Computed values

wurtzite GaN with Sr on 25% of the cation sites and Hf on 25% of the cation sites (stress-free, one quasi-random Ga24Sr12Hf12N48 cell, single domain) was studied in DFT (r2SCAN) (remark: the same calculation in r2SCAN+rVV10 missed its lab check; uncertain, as one strain is very soft), where its d33 piezoelectric coefficient equals 16.7 pm/V, its d31 piezoelectric coefficient equals -6.4 pm/V and its d15 piezoelectric coefficient equals -4.6 pm/V.

Within DFT-PBEsol, ZrO$_{2}$:(Lu,Ta) in the polar Pca2₁ phase, on 3.12% and 3.12% of cation sites respectively (stress-free, one quasi-random Zr30LuTaO64 cell, single domain, axis 1 the long one and 3 along the polarization as counted from fluorite) (remark: not checked against measurements) is found to have a d33 piezoelectric coefficient of -2.5 pm/V, a d31 piezoelectric coefficient of -2.6 pm/V, a d32 piezoelectric coefficient of -2.9 pm/V, a d15 piezoelectric coefficient of -3.1 pm/V, a d24 piezoelectric coefficient of 9.6 pm/V and a d33,f (clamped film, along c) of -4.28 pm/V.

ZrO$_{2}$:(In,Ta) in the polar Pca2₁ phase, on 3.12% and 3.12% of cation sites respectively (stress-free, one quasi-random Zr30InTaO64 cell, single domain, axis 1 the long one and 3 along the polarization as counted from fluorite) was studied in hybrid DFT (HSE06) (remark: not checked against measurements), where its d33 piezoelectric coefficient equals -1.7 pm/V, its d31 piezoelectric coefficient equals -5.4 pm/V, its d32 piezoelectric coefficient equals -2.3 pm/V, its d15 piezoelectric coefficient equals -4.4 pm/V, its d24 piezoelectric coefficient equals 7.1 pm/V and its d33,f (clamped film, along c) equals -3.71 pm/V.

w-GaN:(Zn,O) with Zn substituting 2.08% of cations and O substituting 2.08% of anions (stress-free, one quasi-random Ga47ZnN47O cell, single domain) was studied in DFT-PBEsol (remark: the same calculation in r2SCAN+rVV10 missed its lab check), where its d33 piezoelectric coefficient equals 2.7 pm/V, its d31 piezoelectric coefficient equals -1.5 pm/V, its d15 piezoelectric coefficient equals -3.3 pm/V and its d33,f (clamped film, along c) equals 2.01 pm/V.

boron-doped wurtzite AlN (8.33% of cation sites) with dopants filling consecutive basal planes in turn (stress-free, Al44B4N48 cell, single domain) was studied in hybrid DFT (HSE06) (remark: the same calculation in r2SCAN+rVV10 missed its lab check), where its d33 piezoelectric coefficient equals 5.1 pm/V, its d31 piezoelectric coefficient equals -2.1 pm/V, its d15 piezoelectric coefficient equals -2.1 pm/V and its d33,f (clamped film, along c) equals 3.93 pm/V.

Ge-alloyed polar Pca2₁ Hf$_{0.25}$Zr$_{0.75}$O$_{2}$ with Ge on 3.12% of cation sites (stress-free, one quasi-random Zr24Hf7GeO64 cell, single domain, axis 1 the long one and 3 along the polarization as counted from fluorite) was studied in DFT (r2SCAN) (remark: not checked against measurements), where its d33 piezoelectric coefficient equals -1.9 pm/V, its d31 piezoelectric coefficient equals -5.3 pm/V, its d32 piezoelectric coefficient equals -2.4 pm/V, its d15 piezoelectric coefficient equals -5.2 pm/V, its d24 piezoelectric coefficient equals 9.6 pm/V and its d33,f (clamped film, along c) equals -3.99 pm/V.

Within DFT-PBEsol, Y-doped wurtzite Al$_{0.67}$Sc$_{0.33}$N with Y on 2.08% of cation sites (stress-free, one quasi-random Al31Sc16YN48 cell, single domain) (remark: the same calculation in r2SCAN+rVV10 missed its lab check) is found to have a d33 piezoelectric coefficient of 32.0 pm/V, a d31 piezoelectric coefficient of -11.5 pm/V, a d15 piezoelectric coefficient of -2.7 pm/V and a d33,f (clamped film, along c) of 15.15 pm/V.

Si-substituted wurtzite GaN (cation-site fraction 6.25%) with compensating cation vacancies (cation-site fraction 2.08%) (stress-free, one quasi-random Ga44Si3N48 cell, single domain) was studied in hybrid DFT (HSE06) (remark: the same calculation in r2SCAN+rVV10 missed its lab check), where its d33 piezoelectric coefficient equals 2.6 pm/V, its d31 piezoelectric coefficient equals -1.3 pm/V, its d15 piezoelectric coefficient equals -3.0 pm/V and its d33,f (clamped film, along c) equals 2.01 pm/V.

wurtzite Al0.75Sc0.25N with P on 8.33% of the anion sites (stress-free, one quasi-random Al36Sc12P4N44 cell, single domain) was studied in r2SCAN+rVV10 (remark: this method missed its lab check), where its d33 piezoelectric coefficient equals 12.8 pm/V, its d31 piezoelectric coefficient equals -4.4 pm/V, its d15 piezoelectric coefficient equals -2.2 pm/V and its d33,f (clamped film, along c) equals 8.81 pm/V.

Within DFT (LDA), wurtzite-structure GaN containing 8.33 at.% beryllium and 8.33 at.% tin relative to total cations (stress-free, one quasi-random Ga40Be4Sn4N48 cell, single domain) (remark: the same calculation in r2SCAN+rVV10 missed its lab check) is found to have a d33 piezoelectric coefficient of 3.1 pm/V, a d31 piezoelectric coefficient of -1.6 pm/V, a d15 piezoelectric coefficient of -3.5 pm/V and a d33,f (clamped film, along c) of 2.22 pm/V.

wurtzite AlN with Be on 12.5% of the cation sites and Ge on 12.5% of the cation sites (stress-free, one quasi-random Al36Be6Ge6N48 cell, single domain) was studied in hybrid DFT (HSE06) (remark: the same calculation in r2SCAN+rVV10 missed its lab check), where its d33 piezoelectric coefficient equals 4.5 pm/V, its d31 piezoelectric coefficient equals -1.8 pm/V, its d15 piezoelectric coefficient equals -2.3 pm/V and its d33,f (clamped film, along c) equals 3.44 pm/V.

Cr-substituted polar orthorhombic Hf$_{0.5}$Zr$_{0.5}$O$_{2}$ with Cr on 12.5% of cation sites and 3.12% of the O sites vacant to compensate it (stress-free, one quasi-random Hf14Zr14Cr4O62 cell, single domain, axis 1 the long one and 3 along the polarization as counted from fluorite) was studied in DFT (LDA) (remark: not checked against measurements), where its d33 piezoelectric coefficient equals -5.2 pm/V, its d31 piezoelectric coefficient equals -0.3 pm/V, its d32 piezoelectric coefficient equals -1.6 pm/V, its d15 piezoelectric coefficient equals -0.3 pm/V, its d24 piezoelectric coefficient equals 7.4 pm/V and its d33,f (clamped film, along c) equals -5.87 pm/V.